Simulation summary

monoclinic Hg2ZnTe3 [#5], -0.5% uniaxial strain along [100] / GGA-PBE / lowest Γ-point phonon frequency excluding acoustic modes (imaginary reported as negative): 23.10 cm⁻¹
orthorhombic Mn2Ni5 [#71] / MACE-MPA-0 (machine-learned potential) / lowest Γ-point phonon frequency excluding acoustic modes (imaginary reported as negative): 86.07 cm⁻¹